Within PBEsol, the point defect Ge_Au in purple gold (Al₂Au) (1-in-8 replacement) is found to have a density of states within about 0.4 eV of the Fermi level of 0.255 states/eV per atom.

Ni₂Co₄Ru in No. 107 was studied in r2SCAN, where its density of states within about 0.4 eV of the Fermi level equals 1.004 states/eV per atom, its spin polarisation near the Fermi level equals -49.52 % and its largest spin moment on one atom equals 1.989 μB.

Al₈CoLa₂ in No. 65 was studied in PBEsol, where its density of states within about 0.4 eV of the Fermi level equals 0.361 states/eV per atom.

Within PBEsol, U₃LaAs₄ in No. 221 is found to have a density of states within about 0.4 eV of the Fermi level of 2.435 states/eV per atom, a spin polarisation near the Fermi level of 75.45 %, a shear modulus (Hill average) of 38.26 GPa, a Young's modulus (Hill average) of 100.7 GPa, a highest zone-centre vibration of the computed cell of 231.3 cm⁻¹ and a largest spin moment on one atom of 2.037 μB.